Within PBE, CuScSn (R3m, No. 160) is found to have a theoretical band gap of 0.0 eV.

Within HSE06, GeLi$_{2}$O$_{5}$Ti (Aem2, No. 39) is found to have a theoretical smallest direct band-gap energy E$_{g}$,dir of 5.82 eV.

Cu$_{3}$HfLiS$_{4}$ (P$\bar{4}$3m, No. 215) was studied in DD-r2SCANH with spin-orbit coupling, where its theoretical band gap equals 3.5 eV.

AlO$_{6}$Pb$_{2}$Sb (R3, No. 146) was studied in r2SCAN+rVV10, where its modulus of rigidity (G) equals 31 GPa and its tensile modulus equals 76 GPa.

Within r2SCAN+rVV10, Br$_{5}$CsK$_{4}$ (Immm, No. 71) is found to have a theoretical smallest direct band-gap energy E$_{g}$,dir of 4.91 eV.

Within r2SCAN, TiCu4In (F-43m) is found to have a formation energy per atom of -0.1 eV/atom.

AlLiO$_{8}$S$_{2}$ (P1, No. 1) was studied in r2SCAN, where its mass per unit volume equals 2.81 g/cc, its formation energy with respect to competing phases equals 23 meV per atom and its E$_{coh}$ per atom equals 4.82 eV/atom.

Within r2SCAN+rVV10, CsLiCl2 (C2/c) is found to have a formation energy per atom of -2.2 eV/atom.

Within r2SCAN+U, FeO$_{12}$Re$_{3}$ (I4$_{1}$32, No. 214) is found to have a theoretical band gap of 2.9 eV.

BaC$_{2}$O$_{6}$Pb (Pmn2$_{1}$, No. 31) was studied in r2SCAN, where its formation energy per atom equals -2.0 eV/atom.

Within r2SCAN, BBeFe (Pnma, No. 62) (treated as non-magnetic) is found to have a mass per unit volume of 5.68 g/cc, an E$_{coh}$ per atom of 5.07 eV/atom and a Fermi-level density of states of 0.626 per eV per atom.

NbTiZn (Cm, No. 8) was studied in r2SCAN, where its maximum on-site magnetic moment equals 0.72 Bohr magnetons, its net magnetization equals 0.00 T, its magnitude of the spin polarisation P at the Fermi energy equals 0.0 % and its E(lowest non-FM order) − E(FM) equals -8.6 meV per magnetic atom.

Within r2SCAN, MoSiZr (Pnma, No. 62) is found to have an energy released on F$_{2}$ uptake of 9.40 eV per molecule and a F$_{2}$ uptake by weight in the first reaction step of 35.3 %.

Ag$_{5}$O$_{6}$Pb$_{2}$ (C2/m, No. 12) was studied in r2SCAN, where its total magnetic moment per atom equals 0.0 μB per atom.

Within r2SCAN, Li$_{3}$Pd$_{2}$Sc$_{3}$Sn$_{3}$ (P3m1, No. 156) is found to have a mass per unit volume of 6.01 g/cc, a formation energy with respect to competing phases of 15 meV per atom, an E$_{coh}$ per atom of 3.86 eV/atom and a Fermi-level density of states of 0.092 per eV per atom.

La7Sb3As6 (Fm-3m) was studied in r2SCAN, where its atomic volume equals 31 Å³/atom.

Within r2SCAN, NiS$_{6}$Ti$_{3}$ (R$\bar{3}$, No. 148) is found to have a formation energy per atom of -1.4 eV/atom.

LuCu4In (F-43m) was studied in PBE, where its total magnetic moment per atom equals 0.0 μB per atom.

B$_{19}$Co$_{3}$Fe$_{4}$Mn$_{13}$ (P1, No. 1) was studied in r2SCAN, where its atomic volume equals 8 Å³/atom.

Within r2SCAN+U, BaCrO$_{6}$Te (C2, No. 5) is found to have an atomic volume of 15 Å³/atom.

I$_{4}$LuNaO$_{12}$ (P1, No. 1) was studied in PBE, where its total magnetic moment per atom equals 0.0 μB per atom.

H$_{7}$ThZr$_{2}$ (I4$_{1}$md, No. 109) was studied in r2SCAN, where its total magnetic moment per atom equals 0.0 μB per atom.

Within HSE06, scheelite O$_{4}$SrW (I4$_{1}$/a, No. 88) is found to have a theoretical band gap of 6.1 eV.

Within r2SCAN+rVV10, F$_{5}$KMgSr (P4/nmm, No. 129) is found to have an atomic volume of 14 Å³/atom.

Cl$_{4}$CsTl$_{3}$ (Im$\bar{3}$m, No. 229) was studied in r2SCAN+rVV10, where its atomic volume equals 29 Å³/atom.

Within r2SCAN, AgFeSe$_{2}$ (Pna2$_{1}$, No. 33) is found to have a maximum on-site magnetic moment of 3.45 Bohr magnetons, a net magnetization of 0.00 T and an E(lowest non-FM order) − E(FM) of -454 meV per magnetic atom.

Within r2SCAN, HfCo2Be (Fm-3m) is found to have a formation energy per atom of -0.2 eV/atom.

CZr$_{2}$ (R$\bar{3}$m, No. 166) was studied in rev-vdW-DF2, where its atomic volume equals 17 Å³/atom.

Within r2SCAN, Cr$_{2}$Ir$_{2}$O$_{12}$Sr$_{3}$ (Pn$\bar{3}$m, No. 224) is found to have a total magnetic moment per atom of 0.0 μB per atom.

BiGdTe$_{3}$ (R3m, No. 160) was studied in r2SCAN+rVV10, where its atomic volume equals 35 Å³/atom.

Within r2SCAN, La3Rh3Sb4 (I-43d) is found to have a mass per unit volume of 8.15 g/cc, a formation energy with respect to competing phases of 101 meV per atom, an E$_{coh}$ per atom of 4.84 eV/atom and a Fermi-level density of states of 0.69 per eV per atom.

Within r2SCAN+rVV10, Cl$_{5}$K$_{4}$Rb (P4/m, No. 83) is found to have a theoretical smallest direct band-gap energy E$_{g}$,dir of 5.98 eV.